Calculated properties

B2AsP (space group Cm, monoclinic) / HSE06 (remark: doubtful: it includes the strain energy of another functional's geometry) / excess enthalpy over a mechanical mixture of P63mc BP and P63mc BAs: 16.25 meV/atom